First-principles data

* intermetallic NiZnAl4 (space group P4/mmm): r2SCAN meta-GGA bulk modulus B 99 GPa
* lithium silver oxide (LiAg3O4) (space group P-43n): r2SCAN meta-GGA bulk modulus B 127 GPa
* lead lanthanum telluride (PbLa4Te3) (space group I4/mmm): r2SCAN meta-GGA bulk modulus B 55 GPa
* terbium scandium germanide (TbScGe) (space group I4/mmm): DFT (PBEsol) bulk modulus B 76 GPa
* barium bismuth oxide (Ba7Bi3O2) (space group I4/mmm): r2SCAN+rVV10 bulk modulus B 38 GPa
* intermetallic CaCu2Au4 (space group I4/mmm): r2SCAN meta-GGA bulk modulus B 114 GPa
* TlUO2(HSeO3)(SeO3) (space group P21/c): r2SCAN meta-GGA bulk modulus B 23 GPa
* intermetallic Sc3PdCu8 (space group R-3m): r2SCAN meta-GGA bulk modulus B 130 GPa
* Y2CH (space group R-3m): DFT (PBEsol) bulk modulus B 84 GPa
* Ga4Sb3As (space group I-42m): r2SCAN+rVV10 bulk modulus B 60 GPa
* Ca2TiSnO6 (space group P21/c): r2SCAN meta-GGA bulk modulus B 178 GPa
* double perovskite Mn2CrSbO6: r2SCAN meta-GGA bulk modulus B 195 GPa